{"formula": "Sr2HfSnO6", "sg": "I4/m, #87", "xc": "r2SCAN meta-GGA", "volume [Å³/atom]": 13}